1. Sr3YbIrO6 [R-3c]: r2SCAN calculated direct band gap 0.43 eV, calculated band gap with SOC 0.35 eV
2. Ag8ZnGa2 [C2/m]: r2SCAN DOS at EF 0.24 per eV per atom
3. SnBiAsS [Pmm2]: r2SCAN+rVV10 R(450 nm) 65 %, R(550 nm) 66 %, R(633 nm) 63 %, R(650 nm) 63 %
4. Ce5PrN6 [C2/m]: r2SCAN Ce 5d partial density of states at the Fermi level per eV per Ce atom 0.28, Ce 4f partial density of states at the Fermi level per eV per Ce atom 1.70, Pr 5d partial density of states at the Fermi level per eV per Pr atom 0.38, N 2p partial density of states at the Fermi level per eV per N atom 0.032